First-principles data

| formula | space group | theory | ΔEf [eV/atom] |
|---|---|---|---|
| PtCu₇ | Fm3̄m, no. 225 | r2SCAN | -0.09 |